First-principles data

DFT (PBEsol) predicts that intermetallic FeCo6Ga3 (P2_1/m, No. 11) (under uniaxial strain of -1.5% in the [100] direction) has a cell length a of 6.815 Å, a unit-cell edge length b of 4.016 Å, a cell length c of 8.514 Å, a mass per unit volume of 9.201 g cm⁻³, a mean nearest-neighbor separation of 2.406 Å and a d_min(Ga–first shell) of 2.380 Å. r2SCAN meta-GGA gives intermetallic SrGa2 (P6/mmm, No. 191) (under uniaxial strain of +1.5% in the [1-100] direction) a cell length a of 4.353 Å, a cell length c of 4.779 Å, a mass per unit volume of 4.850 g cm⁻³, a mean nearest-neighbor separation of 2.814 Å, a d_min(Sr–first shell) of 3.451 Å and a largest Sr–ligand distance in the first coordination shell of 3.479 Å. In experiments on unstrained SrGa2 (AlB2 type, P6/mmm), a = 4.345 Å. HSE06 hybrid DFT predicts that ordered Cd0.2Zn0.8S0.4Se0.6 (R3m, No. 160) ((0001) plane strained biaxially by +2.4%) has a cell length a of 4.109 Å, a cell length c of 48.49 Å, a mass per unit volume of 4.741 g cm⁻³, a mean nearest-neighbor separation of 2.427 Å, a d_min(Zn–first shell) of 2.343 Å and a largest Zn–ligand distance in the first coordination shell of 2.499 Å. DFT (PBEsol) predicts that titanium molybdenum platinum silicide (TiMoPtSi3) (Amm2, No. 38) (under uniaxial strain of -1.2% in the [001] direction) has a cell length a of 3.277 Å, a unit-cell edge length b of 4.052 Å, a cell length c of 12.84 Å, a mass per unit volume of 8.240 g cm⁻³, a mean nearest-neighbor separation of 2.523 Å and a d_min(Pt–first shell) of 2.368 Å. DFT (PBEsol) predicts that molybdenum manganese gallium selenide (Mo4MnGaSe8) (F-43m, No. 216) ((111) plane strained biaxially by -2%) has a cell length a of 10.37 Å, a mass per unit volume of 6.804 g cm⁻³, a mean nearest-neighbor separation of 2.357 Å, a d_min(Mo–first shell) of 2.412 Å, a largest Mo–ligand distance in the first coordination shell of 2.422 Å and a strain component in the direction normal to (111) of 2.148 %. r2SCAN meta-GGA gives intermetallic Pt4Cu3Al (I4/mmm, No. 139) a cell length a of 3.983 Å, a cell length c of 13.73 Å, a mass per unit volume of 15.21 g cm⁻³, a mean nearest-neighbor separation of 2.618 Å, a d_min(Cu–first shell) of 2.612 Å and a largest Cu–ligand distance in the first coordination shell of 2.816 Å. DFT (PBEsol) gives gupeiite (Fe3Si) (under uniaxial strain of -1.5% in the [111] direction) a cell length a of 5.513 Å, a mass per unit volume of 7.758 g cm⁻³, a mean nearest-neighbor separation of 2.357 Å, a d_min(Si–first shell) of 2.355 Å, a largest Si–ligand distance in the first coordination shell of 2.398 Å and a mean transverse normal strain of 0.314 %. Experimentally, unstrained Fe3Si (Fm-3m) has a density of 7.191 g/cm³ (single crystal, 293 K). Experimentally, unstrained Fe3Si (gupeiite, Fm-3m) has a = 5.67 Å. r2SCAN meta-GGA gives ordered Hg0.5Zn0.5Se0.5Te0.5 (Pmn2_1, No. 31) a cell length a of 4.299 Å, a unit-cell edge length b of 8.750 Å, a cell length c of 6.075 Å, a mass per unit volume of 6.868 g cm⁻³, a mean nearest-neighbor separation of 2.570 Å and a d_min(Hg–first shell) of 2.687 Å.